Simulation summary

crystal	space group	functional	result
YMg3Ag	P21/m	DFT (r2SCAN)	avg. Bader charge (Y) 1.45 e; avg. Bader charge (Mg) 0.57 e; avg. Bader charge (Ag) -3.17 e
Ni3Ge2	Cmcm	DFT (r2SCAN)	avg. Bader charge (Ni) -0.11 e; avg. Bader charge (Ge) 0.16 e
YCoPdSi2	I-4m2	DFT (r2SCAN)	avg. Bader charge (Y) 1.74 e; avg. Bader charge (Co) -0.27 e; avg. Bader charge (Pd) -1.14 e; avg. Bader charge (Si) -0.17 e
Co4Ba3Si16	I4/mmm	DFT (r2SCAN)	avg. Bader charge (Ba) 1.18 e; avg. Bader charge (Co) -0.90 e; avg. Bader charge (Si) 0.01 e
InBaGe	P63/mmc	DFT (r2SCAN)	avg. Bader charge (Ba) 1.23 e; avg. Bader charge (In) -0.22 e; avg. Bader charge (Ge) -1.00 e
Cs2Mo2O5(HAsO4)2·H2O	P-1	DFT (r2SCAN)	avg. Bader charge (Cs) 0.93 e; avg. Bader charge (Mo) 2.79 e; avg. Bader charge (H) 0.63 e; avg. Bader charge (As) 2.84 e; avg. Bader charge (O) -1.12 e
Ir2CoMo	Amm2	DFT (r2SCAN)	avg. Bader charge (Mo) 1.07 e; avg. Bader charge (Co) 0.19 e; avg. Bader charge (Ir) -0.63 e
SrTlBr2Cl	Cmcm	r2SCAN+rVV10	avg. Bader charge (Tl) 0.73 e; avg. Bader charge (Sr) 1.60 e; avg. Bader charge (Br) -0.76 e; avg. Bader charge (Cl) -0.79 e
YMnCoP2	I-4m2	DFT (r2SCAN)	avg. Bader charge (Y) 1.72 e; avg. Bader charge (Mn) 0.30 e; avg. Bader charge (Co) -0.11 e; avg. Bader charge (P) -0.96 e
C14H16N6O4	P21	r2SCAN+rVV10	avg. Bader charge (C) 0.32 e; avg. Bader charge (H) 0.06 e; avg. Bader charge (O) -1.12 e; avg. Bader charge (N) -0.16 e
TaCr2Se6	C2/m	r2SCAN+rVV10	avg. Bader charge (Cr) 1.21 e; avg. Bader charge (Ta) 1.88 e; avg. Bader charge (Se) -0.72 e
Pt7YCa2P3	I-4m2	DFT (r2SCAN)	avg. Bader charge (Ca) 1.45 e; avg. Bader charge (Y) 1.82 e; avg. Bader charge (Pt) -0.62 e; avg. Bader charge (P) -0.12 e
ordered W0.75Mo0.25	P2/m	DFT (r2SCAN)	avg. Bader charge (W) -0.05 e; avg. Bader charge (Mo) 0.16 e
Rb2CoTe2	Ibam	r2SCAN+rVV10	avg. Bader charge (Rb) 0.78 e; avg. Bader charge (Co) 0.52 e; avg. Bader charge (Te) -1.04 e
Nb3Rh	Fm-3m	DFT (r2SCAN)	avg. Bader charge (Nb) 0.49 e; avg. Bader charge (Rh) -1.46 e
Zn3CaBa2F12	R-3m	DFT (r2SCAN)	avg. Bader charge (Ba) 1.74 e; avg. Bader charge (Ca) 1.74 e; avg. Bader charge (Zn) 1.51 e; avg. Bader charge (F) -0.81 e